First-principles data

* amorphous SiO2 with a surface OH concentration of 4.1 × 10¹⁴ cm⁻², etch step (*O)Si(OH)3 + H2O(g) → *OH + Si(OH)4(g) (H2O breaking the last Si-O back bond, with a neighbouring group of the surface as the proton's relay; once the site has reacted with 2 H2O), at the Si that starts bonded to O at 1.62, O at 1.63, O at 1.63 and O at 1.63 Å, whose 1.63 Å bond breaks, 1.45 nm² cell: HSE06-D3(BJ)//r²SCAN+rVV10 with a ωB97M-V cluster correction (remark: r2SCAN+rVV10 missed its lab check on barriers; one patch of a glass that a learned potential made; one site of one small amorphous model; the surface is metastable, as it has a lower form) ΔE‡ relative to the adsorbed reactants 1.84 eV, energy of the transition state with respect to the infinitely separated reactants 1.15 eV, transition-state energy relative to the adsorbed products 1.27 eV
* Si(100)-(2×1) with H-Si-Si-H surface dimers (one H per dimer atom), reaction Si3H8 → SiH(SiH3)2* + H* (opening one of the surface's Si-Si bonds), 1.18 nm² cell: r²SCAN+rVV10 (remark: this method missed its lab check on barriers) transition-state energy relative to the adsorbed state 2.31 eV, energy of the transition state with respect to the separated reactants 1.88 eV
* Cl-terminated Si0.5Ge0.5(100)-(2×1) (one Cl per dimer atom), reaction Ge2H6 → GeH2(GeH3)* + H*, 1.22 nm² cell: ωB97M-V//r²SCAN+rVV10 (remark: r2SCAN+rVV10 missed its lab check on barriers; a lower, reacted state exists; one random arrangement of the alloy) transition-state energy relative to the adsorbed state 1.89 eV